Computed values

Calculations on a (0001)-oriented surface of rhombohedral WBSe$_3$ in R3m with r2SCAN+rVV10 yield a surface energy of 0.17 J/m².